4H-SiC (space group P6₃mc, No. 186), carbon–magnesium defect pair (Cᵢ–Mg_Si), 4H polytype, charge -1, spin 1/2, on the quasi-cubic site of Si, about Cs symmetry by DD-PBE0 on HSE06 geometries → spin population summed over all C atoms 0.76 electrons, spin population summed over all Mg atoms 0.00 electrons, spin population summed over all Si atoms 0.24 electrons